formula	symmetry	case	method	result
TiPdGe	F4̄3m	+0.75% biaxial strain in the (110) plane	PET-OMat-S (machine-learned potential)	lowest optical phonon at the zone centre (negative if imaginary) 197.0 cm⁻¹
HfTiSn2C4	P3m1	-	r²SCAN	lowest optical phonon at the zone centre (negative if imaginary) 65.28 cm⁻¹; mean electronic relative permittivity 10.80; long-wavelength refractive index (mean over directions) 3.287
Ti₂GeO	R3̄m	-	HSE	lowest optical phonon at the zone centre (negative if imaginary) 83.58 cm⁻¹
Sn2PbSi5	P-42m	-1.5% uniaxial strain along [001]	GGA-PBEsol	lowest optical phonon at the zone centre (negative if imaginary) 50.04 cm⁻¹
ordered AgCd₀.₅Zn₁.₅Al₀.₅Ga₀.₅S₄	P1	-	GGA-PBEsol	lowest optical phonon at the zone centre (negative if imaginary) 43.52 cm⁻¹; mean electronic relative permittivity 6.372; long-wavelength refractive index (mean over directions) 2.524
Zr₂MoPd	P4/mmm	-	BEEF-vdW	lowest optical phonon at the zone centre (negative if imaginary) 98.20 cm⁻¹
Ba₂Au₂Sn	Immm	-3% biaxial strain in the (100) plane	MACE-MPA-0 (machine-learned potential)	lowest optical phonon at the zone centre (negative if imaginary) 47.25 cm⁻¹
BaRh2Sn	R-3m	-	r²SCAN	lowest optical phonon at the zone centre (negative if imaginary) 55.80 cm⁻¹; resistivity from phonons at 300 K (in the basal plane) 27.07 μΩ cm; resistivity from phonons at 300 K (along c) 468.8 μΩ cm; electron-phonon coupling constant λ 0.693; electrons' mean free path at 300 K 4.257 nm
Mg₂ScGe	P4/mmm	-	PET-OMat-S (machine-learned potential)	lowest optical phonon at the zone centre (negative if imaginary) 136.7 cm⁻¹
GaAl₂N₃	P4/nmm	+2.4% biaxial strain in the (110) plane	GGA-PBEsol	lowest optical phonon at the zone centre (negative if imaginary) 127.1 cm⁻¹; mean lattice thermal conductivity at 300 K 11.37 W/(m K); lattice thermal conductivity across the c axis at 300 K 12.96 W/(m K); mean lattice thermal conductivity at 300 K with a single isotope of each element 11.41 W/(m K)
NiSiO3	R3c	-	PET-OMat-S (machine-learned potential)	lowest optical phonon at the zone centre (negative if imaginary) 209.2 cm⁻¹
SrLaCo₂N₂	P4̄m2	on the lattice of SrLaRh2N2	r²SCAN	lowest optical phonon at the zone centre (negative if imaginary) 93.74 cm⁻¹
Sr₂SeH₂	I4/mmm	+4.5% shear strain between [110] and [001]	LDA	lowest optical phonon at the zone centre (negative if imaginary) 94.96 cm⁻¹; mean electronic relative permittivity 5.351; long-wavelength refractive index (mean over directions) 2.313
ordered In₀.₈Ga₀.₂As₀.₆Sb₀.₄	R3m	at 1.5 GPa	N12	lowest optical phonon at the zone centre (negative if imaginary) 24.38 cm⁻¹
V₂Fe	P3̄m1	-	HISS	lowest optical phonon at the zone centre (negative if imaginary) 271.4 cm⁻¹
cadmium nitride	P3̄m1	on the lattice of Ca3N2	GGA-PBEsol	lowest optical phonon at the zone centre (negative if imaginary) -135.4 cm⁻¹